{"formula": "monoclinic BaS7", "sg": "C2", "case": "element: Ba", "xc": "r2SCAN", "lowest r2SCAN phonon frequency among zone-center optical and cell-doubling modes [1/cm]": 17}
{"formula": "monoclinic NaBa2Cu3S5", "sg": "C2/m", "xc": "r2SCAN", "lowest r2SCAN phonon frequency among zone-center optical and cell-doubling modes [1/cm]": 27}